DFT results

## Zr4MoC2N2(001) slab (I4/mmm, #139)
r2SCAN meta-GGA results
surface energy per unit area: 1.23 J m⁻²

## Nb2Co3Al(11-20) slab (P6_3/mmc, #194)
r2SCAN meta-GGA results
surface energy per unit area: 2.53 J m⁻²

## Ti3O4 (Pm-3m), (310) surface
r2SCAN+rVV10 results
surface energy per unit area: 1.49 J m⁻²

## realgar (As4S4) (P21/c), (100) surface
r2SCAN+rVV10 results
surface energy per unit area: 0.17 J m⁻²

## NiIn8Se6 (Pnnm), (010) surface, no spin
r2SCAN+rVV10 results
surface energy per unit area: 0.52 J m⁻²

## NiPt6Al2 (Fmmm), (133) surface
r2SCAN meta-GGA results
surface energy per unit area: 1.72 J m⁻²

## TiNbTc (I4mm), (105) surface
r2SCAN meta-GGA results
surface energy per unit area: 2.60 J m⁻²

## Sc2Co3Ga(11-23) slab (P6_3/mmc, #194)
r2SCAN meta-GGA results
surface energy per unit area: 2.00 J m⁻²

## Sc7Zr2N6(0001) slab (P-31m, #162)
r2SCAN+rVV10 results
surface energy per unit area: 1.73 J m⁻²

## KB4CN3(0001) slab (P-6m2, #187)
r2SCAN meta-GGA results
surface energy per unit area: 0.28 J m⁻²

## BaSi2O5 (barium disilicate) (Cmce, #64), (001) slab
r2SCAN meta-GGA results
surface energy per unit area: 0.28 J m⁻²

## Ag2SiS3 (Cc), (11-1) surface
r2SCAN+rVV10 results
surface energy per unit area: 0.52 J m⁻²

## Pd2Cu8AgAu13 (Cmm2), (113) surface
r2SCAN meta-GGA results
surface energy per unit area: 1.14 J m⁻²

## LaWN3 (lanthanum tungsten nitride) (R3c, #161), (10-14) slab
r2SCAN meta-GGA results
surface energy per unit area: 1.54 J m⁻²

## Ba3ZnO4(010) slab (Cmm2, #35)
r2SCAN meta-GGA results
surface energy per unit area: 0.48 J m⁻²

## AlZrF7(100) slab (P2_1/c, #14)
r2SCAN meta-GGA results
surface energy per unit area: 0.67 J m⁻²

## AgHg2BS4(001) slab (I-42m, #121)
r2SCAN meta-GGA results
remark: may be polar
surface energy per unit area: 1.26 J m⁻²

## Mg2In2O5 (Pbam), (201) surface
r2SCAN meta-GGA results
remark: may be polar
surface energy per unit area: 1.61 J m⁻²

## YPdSb(101) slab (Pnma, #62)
r2SCAN+rVV10 results
surface energy per unit area: 1.22 J m⁻²

## CsBeVO4(110) slab (F-43m, #216)
r2SCAN meta-GGA results
surface energy per unit area: 0.49 J m⁻²

## ZnSiO3 (zinc metasilicate) (Cmme, #67), (100) slab
r2SCAN meta-GGA results
surface energy per unit area: 0.94 J m⁻²

## As2P2S7(10-2) slab (P2_1/c, #14)
r2SCAN+rVV10 results
surface energy per unit area: 0.19 J m⁻²

## TiAl3-type TaGa3(112) slab
r2SCAN meta-GGA results
surface energy per unit area: 1.24 J m⁻²

## Cu2NiGe(012) slab (Pmmn, #59), spin-paired calculation
r2SCAN meta-GGA results
surface energy per unit area: 1.35 J m⁻²

## Mg8Cd8Sn16P31N(01-1) slab (P1, #1)
r2SCAN meta-GGA results
surface energy per unit area: 0.78 J m⁻²

## Rb7SrCe3GdS12(001) slab (P2, #3)
r2SCAN+rVV10 results
surface energy per unit area: 0.55 J m⁻²

## CdGeO3 ilmenite (R-3), (2-1-13) surface
r2SCAN meta-GGA results
surface energy per unit area: 0.97 J m⁻²

## Mg13In4Al12(100) slab (I-43m, #217)
r2SCAN meta-GGA results
surface energy per unit area: 0.68 J m⁻²

## Zr6ReZn5 (Cmmm), (001) surface
r2SCAN meta-GGA results
surface energy per unit area: 1.91 J m⁻²

## Mg4NiV3P16O48(100) slab (P-1, #2)
r2SCAN+U results
remark: may be polar
surface energy per unit area: 0.88 J m⁻²

## LaNiSi(100) slab (P2_13, #198), spin-paired calculation
r2SCAN meta-GGA results
surface energy per unit area: 1.29 J m⁻²

## NiGa16Sn7O40(011) slab (Pmm2, #25), spin-paired calculation
DFT (PBEsol) results
surface energy per unit area: 1.03 J m⁻²